Calculated properties

hydrogen interstitial defect in a-Ga-Zn-O, Ga/Zn = 5/1, 174-atom sample no. 2 by HSE06 (relaxed in HSE06) + transition-state theory with r2SCAN prefactors (remark: a learned potential made the glass; the activation energy is too high, to judge by measurements) => log D (base 10, D in cm²/s) at 100 °C with E_F pinned at the CBM and trapping in the -1 charge state -16.3, log D (base 10, D in cm²/s) at 200 °C with E_F pinned at the CBM and trapping in the -1 charge state -13.2, log D (base 10, D in cm²/s) at 300 °C with E_F pinned at the CBM and trapping in the -1 charge state -11.3, log D (base 10, D in cm²/s) at 400 °C with E_F pinned at the CBM and trapping in the -1 charge state -9.9
shandite-type Ni3Sn2S2 (R-3m), r2SCAN structure by r2SCAN + SOC => ⟨v_F⟩ 4.45 ×10⁵ m/s
Ru (P63/mmc), free-standing (0001) slab, 0.85 nm thick,, 4 atomic layers, 300 K, current along [1-100] by RPBE on rescaled r2SCAN geometries (remark: not checked against measurements) => ballistic electrical conductance per unit width with a rigid -0.2 eV shift of the Fermi level 20.1 G₀/nm, ballistic electrical conductance per unit width with a rigid -0.1 eV shift of the Fermi level 19.4 G₀/nm, ballistic electrical conductance per unit width with a rigid +0.1 eV shift of the Fermi level 19.5 G₀/nm, ballistic electrical conductance per unit width with a rigid +0.2 eV shift of the Fermi level 17.1 G₀/nm
Sn adatom on substrate-free graphene with a V_2 (divacancy) defect by r2SCAN+rVV10 (remark: not checked against measurements; the highest hop lies on one face, not in the crossing; leaving the opening costs more) => out-of-plane migration barrier through the layer, starting at the deepest site 2.18 eV
TiSi2 (Fddd), O hopping between interstitial positions, at the highest saddle for diffusion in three dimensions, O next to 3 Si and 1 Ti by r²SCAN => d_min(O-Si) 1.82 Å, d_min(O-Ti) 1.94 Å, distance from O to the nearest ideal Si lattice site 1.63 Å, oxygen hopping distance 1.64 Å
AlF* dissociation to Al* and F* on the W(110) surface by harmonic transition-state theory on r2SCAN+rVV10//rev-vdW-DF2 (remark: the same calculation in rev-vdW-DF2 missed its lab check on barriers) => lg(k_fwd/s⁻¹) at 200 °C -0.7, lg(k_fwd/s⁻¹) at 300 °C 1.6, lg(k_fwd/s⁻¹) at 400 °C 3.2, common logarithm of the rate constant of the back reaction in s⁻¹ per site, at 300 °C and unit coverages 8.9, log10 of the reactive uptake coefficient per gas-surface collision at T = 300 °C 0.0
Si, Sn_Si–N_Si, in its lowest form at each charge by HSE => formation energy change ΔE_form at the VBM for defect charge -1 and a -1.5% hydrostatic change in cell volume -130 meV, formation energy change ΔE_form at the VBM for defect charge -1 and a +1.5% hydrostatic change in cell volume 120 meV, strain-induced change in formation energy of the defect in charge state -1 with the Fermi level at the valence band maximum, most favourable orientation, (001) biaxial strain of +2% -29 meV, formation energy at -1% strain under [110] uniaxial stress relative to the unstrained crystal, charge state -1, energetically most favourable orientation, Fermi level at the valence band maximum -191 meV, formation energy at +1% strain under [110] uniaxial stress relative to the unstrained crystal, charge state -1, energetically most favourable orientation, Fermi level at the valence band maximum -69 meV
polar Pca2₁ phase of Hf0.5Zr0.5O2 with 6.25 cat.% La and compensating vacancies on 1.56% of O sites, (111) film at -3% biaxial strain, one quasi-random Hf15Zr15La2O63 cell by HSE06 on r2SCAN+rVV10 geometries (remark: not checked against measurements) => computed E_gap (counting any defect levels) 5.24 eV
α-quartz SiO2 (P3221), C on Si's site next to F on O's site, charge 0, spin 1/2, about C1 symmetry, nucleus: O with 1 C at 1.37 Å and 1 Si at 1.64 Å, 1.37 Å from the atom with the most spin by r2SCAN on HSE06 geometries => ¹⁷O NQCC -9.12 MHz, integrated spin magnetization in the atom's Voronoi volume 0.088 electrons
H interstitial near Si3N4 on both polar faces of Al0.25Ga0.75N, 5.0 Å into the amorphous Si3N4 from interface 1, the metal face, (0001), of Al0.25Ga0.75N against Si3N4, bonded to 1 N at charge +1, bonded to 1 Si at charge -1 by r²SCAN (remark: one site in one model; its depth differs with its charge; the same calculation in HSE06 missed its lab check) => effective Hubbard correlation energy U of the defect at charge 0 -3.01 eV
isolated neutral Ca–Lu atom pair, lowest electronic state found, relative to the separate atoms by scalar-relativistic CCSD(T) (remark: not checked against measurements) => interaction potential at an internuclear distance of 1 Å 140.5 eV, interaction potential at an internuclear distance of 1.1 Å 92.43 eV, interaction potential at an internuclear distance of 1.2 Å 62.64 eV, interaction potential at an internuclear distance of 1.3 Å 43.46 eV, interaction potential at an internuclear distance of 1.4 Å 30.35 eV, interaction potential at an internuclear distance of 1.5 Å 21.43 eV
SiI adsorbed on Ni/Si-terminated NiSi(111) by rev-vdW-DF2 => shortest bond from adsorbate Si to surface Si 2.38 Å, shortest Si–Ni bond length between adsorbate and surface 2.52 Å, length of the Si–I bond in the adsorbed state 2.51 Å
TiCl4/α-Al2O3(0001) (clean surface), coverage 0.73 per nm², intact by r2SCAN+rVV10 (remark: not checked against measurements; partly dissociated, with a bond stretched by over 18%) => energy of adsorption, negative when adsorption is favorable -3.48 eV
low-density amorphous structure of InGaZnO4 at 5.24 grams per cubic centimetre, O atom (neighbours Zn at 1.90 Å (which has 4 O), In at 2.08 Å (4 O), Zn at 2.16 Å (4 O), In at 2.23 Å (5 O); 3.98 Å from the defect) at an O vacancy (charge +2; the missing O was bonded to 3 In and 1 Zn; nearest metals In at 2.4 Å, In at 2.6 Å, Zn at 2.8 Å, In at 3.2 Å and Zn at 3.3 Å) by r2SCAN with half a core hole (remark: such values missed their lab check; a learned potential made the glass; includes a lasting rearrangement of the glass) => chemical shift of the O K absorption edge onset vs. the same atom with the defect absent 0.31 eV, O K-edge XAS centroid shift vs. the same atom in the defect-free structure -0.13 eV
orthorhombic Sb2Se3, point defect Y_Sb, on the 4c site with 6 Se neighbours at a mean 2.95 Å by DD-RSH-CAM (remark: the carriers may be the host's own; a charge may not be stable) => transition level (0/2+) above E_v 0.29 eV, transition level (0/2+) below E_c 1.11 eV, transition level (2−/0) above E_v 1.31 eV, transition level (2−/0) below E_c 0.09 eV
N2/CoSi(100) adsorption system (Co/Si-terminated, 9.4 SiCl/nm² preadsorbed), 1.17 nm² cell by rev-vdW-DF2 (remark: this method missed its lab check on clean surfaces; it binds differently on the clean surface) => E_ads − E_ads(clean surface), positive if weaker 0.90 eV
pristine TiN(100), ordered monolayer of the amine C6H7N (R-NH2 → RNH2*, R = phenyl), 4.48 molecules per nm², 2 per cell by r2SCAN+rVV10 on rev-vdW-DF2 geometries (remark: not checked against measurements) => monolayer formation energy per molecule from the uncoated substrate and the vapor (negative values favorable) -1.16 eV, bare-substrate work function 2.79 eV
amorphous oxide of In and Ga in the atomic ratio 3:1, O atom (bonded to 2 In and 2 Ga at 1.92 to 2.61 Å), defect-free, quenched sample 4 by LAK on r2SCAN geometries (remark: such values missed their lab check; a learned potential made the glass) => ¹⁷O quadrupole coupling constant (C_Q) -2.04 MHz
gas-phase reaction Ga(hfac) → Ga + hfac, hfac: hexafluoroacetylacetonato by a collision-limit estimate on ωB97M-V//PBE0-D3(BJ) (remark: not checked against measurements) => maximum possible log10 k∞ at 200 °C, k∞ in s⁻¹ -31.3, maximum possible log10 k∞ at 300 °C, k∞ in s⁻¹ -22.8, maximum possible log10 k∞ at 400 °C, k∞ in s⁻¹ -16.8
gaseous IrHCl4 by ωB97M-V//ωB97X-D3(BJ) (remark: the singlet is spin-contaminated, so the true gap may be twice this; strong spin-orbit coupling is left out) => ΔE_ST (singlet minus triplet) 21.1 kJ mol⁻¹
antipolar Pbca phase of ZrO2 with Sr substituted on 3.12% of the cation sites and 1.56% of the O sites vacant for charge compensation, clamped to the polar phase's (001) plane at 0% biaxial strain, in its own lowest orientation, one quasi-random Zr31SrO63 cell by r2SCAN+rVV10 (remark: not checked against measurements) => shortest axis of the pseudocubic unit cell 5.066 Å, intermediate edge length of the pseudocubic cell 5.098 Å, maximum pseudocubic lattice parameter 5.281 Å
reaction Al(hfac)I2* → AlI2* + hfac* on Al-terminated θ-CuAl2(001), hfac: hexafluoroacetylacetonate by harmonic transition-state theory on r2SCAN+rVV10//rev-vdW-DF2 (remark: the same calculation in rev-vdW-DF2 missed its lab check on barriers; an adsorbate has partly split) => lg(k_fwd/s⁻¹) at 200 °C 4.2, lg(k_fwd/s⁻¹) at 300 °C 5.7, lg(k_fwd/s⁻¹) at 400 °C 6.8
multilayer MoSe2 with 4 layers arranged as AbA–BcB–CaC–AcA, sites lettered from the bottom, anions in capitals by r2SCAN+rVV10 (remark: not checked against measurements) => layer-projected weight of the conduction band minimum (CBM) on layer 1 from the bottom 24 %, layer-projected weight of the conduction band minimum (CBM) on layer 2 from the bottom 39 %, layer-projected weight of the conduction band minimum (CBM) on layer 3 from the bottom 27 %, layer-projected weight of the conduction band minimum (CBM) on layer 4 from the bottom 10 %
Sn-substituted Pca2₁ HfO2, 6.25% of cation sites, (111) film at 0% biaxial strain, one quasi-random Hf30Sn2O64 cell, single domain, axis 1 the long one and 3 along the polarization as counted from fluorite by r2SCAN+rVV10 (remark: not checked against measurements) => piezoelectric coefficient e33 -1.63 C m⁻², piezoelectric coefficient e31 -1.99 C m⁻², piezoelectric coefficient e32 -1.56 C m⁻², piezoelectric coefficient e15 -0.32 C m⁻², piezoelectric coefficient e24 0.55 C m⁻²
amorphous In-Ga-Zn oxide (In:Ga:Zn = 10:1:1), O atom (of a hydroxyl; neighbours In at 2.08 Å (which has 5 O), In at 2.21 Å (6 O); H at 0.983 Å; 0.98 Å from the defect) at interstitial H (charge -1; as a hydroxyl; nearest metals In at 2.5 Å, In at 2.8 Å, In at 2.8 Å, Ga at 2.8 Å and Zn at 2.9 Å) by r²SCAN (remark: not checked against measurements; a learned potential made the glass; it may ionize in a larger cell; metals trap two of the electrons, and in HSE06 such forms are almost never as stable as charge +1; includes a lasting rearrangement of the glass; without the cell's charged background, about 0.2 eV higher per unit of positive charge; with the core hole its sign may differ) => initial-state oxygen 1s core-electron binding energy minus its mean value in the film without defects -0.04 eV, O 1s binding energy shift without final-state effects, relative to the same atom in the absence of the defect 0.17 eV
NH2⁻ + BH2 fragmentation channel in DEA to gaseous BH2(NH2) by ωB97M-V//ωB97X-D3(BJ) (remark: not checked against measurements) => thermodynamic threshold (T = 0 K) 5.44 eV
the reaction CN* → C* + N* on Mo(111) by r2SCAN+rVV10//rev-vdW-DF2 (remark: the same calculation in rev-vdW-DF2 missed its lab check) => forward activation barrier from the adsorbed reactant 0.86 eV
clean germanium (001) 2×1 surface under an equibiaxial in-plane strain of −1.5%, reaction BH3(g) → BH2* + H* (dissociative adsorption) at the two atoms of one dimer (bare Ge and bare Ge), 2.48 nm² cell by r2SCAN+rVV10 => transition-state interatomic distance of the B–Ge bond made in the reaction 2.02 Å, transition-state interatomic distance of the H–Ge bond made in the reaction 1.58 Å, transition-state interatomic distance of the B–H bond broken in the reaction 1.92 Å, lower bound on the imaginary frequency of the transition state 365 cm⁻¹
the first transition state in the aqueous cleavage of the Ge-Si bond of Ge(OSiH3)3-SiH3 (a cluster model of SiGe under its native oxide) by HF2⁻, 3 further explicit waters, etchant at 1 mol/L, associative path; at this point: Ge-F forms and 2 H transfers by ωB97M-V/SMD//B3LYP-D4 => Ge-Si Wiberg bond order (bond to the leaving group) 0.91, IAO net charge q(Ge) of the central atom 1.30 e, IAO charge on the leaving Si 0.47 e, forming-bond Ge–F Wiberg index 0.08
clean RuAl(110) surface, C atom (bonded to 3 F and C) of intact adsorbed CF3COOH, coverage 1.00 per nm² by RPBE ΔSCF on r2SCAN+rVV10 geometries (remark: not checked against measurements) => ΔBE(C 1s) vs. C bonded to 3 F and C in CF3COOH(g) after adding Φ of the adsorbate-free surface -2.66 eV
amorphous HfO2 with 6.7 F atoms/nm², C atom (bonded to 2 C and N) of intact adsorbed aniline, coverage 0.84 per nm² by r2SCAN ΔSCF on r2SCAN+rVV10 geometries (remark: not checked against measurements; one small patch, and a learned potential made the glass; the surface is metastable, as it has a lower form) => binding-energy shift ΔE_b of the C 1s photoemission peak from that of C bound to N and 2 C in gaseous benzenamine 0.74 eV, initial-state part of the C 1s shift (relative to C bonded to N and 2 C in gaseous aniline) 1.93 eV, final-state (screening) part of the C 1s shift (relative to C bonded to N and 2 C in gaseous aniline) -1.19 eV
electron-induced heterolytic cleavage of gas-phase RuBr into the Ru cation and the Br anion by B2GP-PLYP-D3(BJ)//ωB97X-D3(BJ) (remark: not checked against measurements; an atom's spin-orbit lowering may be too small) => thermodynamic threshold (T = 0 K) 7.15 eV